According to r2SCAN+rVV10, a free-standing (112) film of 8 cation layers cut from tetragonal (P42/nmc) Hf0.5Zr0.5O2 (indexed on a 3.6 × 3.6 × 5.2 Å cell, Hf and Zr in alternate planes, at -1.5% biaxial strain, bare) (remark: not checked against measurements) has an in-plane stress along the cell's 4.99 Å edge (of the equally strained bulk crystal, positive if tensile) of -7.67 GPa, an in-plane stress perpendicular to the cell's 4.99 Å edge (of the equally strained bulk crystal, positive if tensile) of -2.46 GPa, an in-plane shear stress magnitude along the cell's 4.99 Å edge (of the equally strained bulk crystal) of 0.04 GPa, a surface stress along the cell's 4.99 Å edge (positive if tensile) of -1.87 N/m, a surface stress perpendicular to the cell's 4.99 Å edge (positive if tensile) of 8.41 N/m and a magnitude of the shear surface stress along the cell's 4.99 Å edge of 0.25 N/m.